| Crystal | Space group | Case | Theory | Remark | Result |
|---|---|---|---|---|---|
| monoclinic HfO2 | P21/c | Ti on Hf's site next to a vacancy of O, charge -2, spin 1, on the O site with 4 Hf at a mean 2.20 Å, about C1 symmetry, nucleus: Hf with 7 O at 2.04 to 2.27 Å, 3.37 Å from the atom with the most spin | DD-PBE0 on HSE06 geometries | - | Voronoi atomic spin population ρ 0.013 electrons |
| gaseous NiCp(allyl) | - | name: (allyl)(cyclopentadienyl)nickel | binary-encounter-Bethe (BEB) theory on Hartree-Fock orbitals with an ωB97M-V threshold | not checked against measurements; its ionization threshold is unsure; Hartree-Fock's electronic state may differ from DFT's | total ionisation cross section σ_ion for 50 eV electrons 18.3 Å²; total ionisation cross section σ_ion for 70 eV electrons 19.8 Å²; total ionisation cross section σ_ion for 100 eV electrons 19.8 Å²; total ionisation cross section σ_ion for 200 eV electrons 16.5 Å²; total ionisation cross section σ_ion for 500 eV electrons 10.2 Å²; total ionisation cross section σ_ion for 1000 eV electrons 6.34 Å² |